gas-phase acac/silyl exchange Ir(acac)(cod) + SiHCl$_3$ → Ir(SiCl$_3$)(cod) + Hacac, Hacac: acetylacetone (enol), acac: acetylacetonate, cod: 1,5-cyclooctadiene; ωB97M-V//ωB97X-D3(BJ) (remark: not checked against measurements); 298 K enthalpy of the transition structure for elementary step 1 of 2 on the singlet PES relative to infinitely separated reactants 16.9 kJ mol⁻¹
gas-phase ligand exchange Ru(acac)2(CO)2 + AlCl3 → Ru(acac)Cl(CO)2 + Al(acac)Cl2, acac: acetylacetonate; ωB97M-V//ωB97X-D3(BJ) (ωB97X-V for some structures) (remark: not checked against measurements); 298 K enthalpy of the transition structure for elementary step 1 of 2 on the singlet PES relative to infinitely separated reactants -98.9 kJ mol⁻¹
HfCl$_4$ + BBr$_3$ → HfBrCl$_3$ + BBr$_2$Cl (gas-phase ligand exchange); PBE0-D3(BJ)//ωB97X-D3(BJ) (remark: not checked against measurements); 298 K enthalpy of the transition structure for elementary step 1 of 2 on the singlet PES relative to infinitely separated reactants 6.2 kJ mol⁻¹
the gas-phase ligand exchange MoOF4 + BCl3 → MoOClF3 + BCl2F; r2SCAN-D4//ωB97X-D3(BJ) (remark: not checked against measurements); 298 K enthalpy of the transition structure for elementary step 1 of 2 on the singlet PES relative to infinitely separated reactants 4.7 kJ mol⁻¹
the gas-phase ligand exchange Mo(CH2CHCH2)Cp(CO)2 + BCl3 → MoCpCl(CO)2 + BCl2CH2CHCH2; PBE0-D3(BJ)//ωB97X-D3(BJ) (remark: not checked against measurements); 298 K enthalpy of the transition structure for elementary step 1 of 2 on the singlet PES relative to infinitely separated reactants 51.1 kJ mol⁻¹
gas-phase silylation Ir(cod)Cp + SiH4 → Ir(SiH3)(cod) + CpH, cod: 1,5-cyclooctadiene; PBE0-D3(BJ)//ωB97X-D3(BJ) (remark: not checked against measurements; a lower saddle may exist); 298 K enthalpy of the transition structure for elementary step 1 of 2 on the singlet PES relative to infinitely separated reactants 94.1 kJ mol⁻¹
Rh(CH$_2$CHCH$_2$)$_3$ + TiCl$_4$ → Rh(CH$_2$CHCH$_2$)$_2$Cl + Ti(CH$_2$CHCH$_2$)Cl$_3$ (gas-phase ligand exchange); ωB97M-V//ωB97X-D3(BJ) (remark: not checked against measurements; part of the path wasn't followed, so the barrier may be higher; a lower saddle may exist); 298 K enthalpy of the transition structure for elementary step 2 of 2 on the singlet PES relative to infinitely separated reactants 43.0 kJ mol⁻¹
BBr$_3$ + TiCl$_4$ → BBr$_2$Cl + TiBrCl$_3$ (gas-phase ligand exchange); r2SCAN-D4//ωB97X-D3(BJ) (remark: not checked against measurements); 298 K enthalpy of the transition structure for elementary step 2 of 2 on the singlet PES relative to infinitely separated reactants 26.5 kJ mol⁻¹
gas-phase protolysis Ru(Me-amd)2(CO)2 + HI → Ru(Me-amd)I(CO)2 + HMe-amd, HMe-amd: N,N'-dimethylacetamidine, Me-amd: N,N'-dimethylacetamidinate; PBE0-D3(BJ)//ωB97X-D3(BJ) (remark: the same calculation in ωB97M-V missed its lab check on activation energies); 298 K enthalpy of the transition structure for elementary step 2 of 2 on the singlet PES relative to infinitely separated reactants -52.6 kJ mol⁻¹
ZrCl$_4$ + BBr$_3$ → ZrBrCl$_3$ + BBr$_2$Cl (gas-phase ligand exchange); PBE0-D3(BJ)//ωB97X-D3(BJ) (remark: not checked against measurements); 298 K enthalpy of the transition structure for elementary step 1 of 2 on the singlet PES relative to infinitely separated reactants 5.8 kJ mol⁻¹